Simulation summary

compound & space group & system & theory & Néel temperature in the mean-field approximation from disordered local moments [K] \\
\hline
BaFe$_2$O$_4$ & Ama2, #40 & transition: Néel & r2SCAN disordered spins, mean field & 1736 \\
LiMn$_2$O$_3$ & Immm, #71 & transition: Néel & r2SCAN disordered spins, mean field & 786 \\
FeTe & P4$_2$/mmc, #131 & transition: Néel & r2SCAN disordered spins, mean field & 182 \\